GGA-PBEsol predicts that Fe₆MnPdB₄ (Amm2, #38) has a mixing enthalpy with respect to Fmm2 Fe₃MnB₂ and Fmm2 Fe₃PdB₂ of -0.681 meV atom⁻¹, a polycrystalline Poisson's ratio ν (Hill average) of 0.256, a polycrystalline longitudinal sound velocity of 7.030 km/s, a polycrystalline shear wave velocity of 4.027 km/s and a Θ_D (elastic) of 638.9 K.